{"formula": "Gd-substituted m-phase ZrO₂ (P21/c) with a Gd cation fraction of 6.25% and a compensating O-vacancy fraction of 1.56%", "case": "+2% biaxial strain relative to the polar phase's (111) plane, lowest-energy orientation for this phase, one Zr₃₀Gd₂O₆₃ SQS cell", "xc": "HSE06 on r²SCAN+rVV10 geometries", "remark": "not checked against measurements; 4f levels left out", "theoretical band gap Eg (counting any defect levels) [eV]": 5.16}
{"formula": "tetragonal BaO₃Ti", "case": "Cr_{Ba} defect", "xc": "r²SCAN with HSE06 band edges", "remark": "the perfect host is probably unstable at 0 K; this method missed its lab check on levels", "ZPL of the conduction-band-to-defect transition (initial charge state +2) [eV]": 2.02, "E_rel (e⁻ capture at q = +2) [eV]": 1.09, "mean phonon energy of the q → q − 1 electron-capture transition with q = +2 [meV]": 74, "lower limit of the Huang-Rhys parameter for electron capture at q = +2": 14.7, "classical electron capture barrier for charge state +2 [eV]": 0.20, "emission FWHM at 300 K for electron capture in charge state +2 [eV]": 0.71}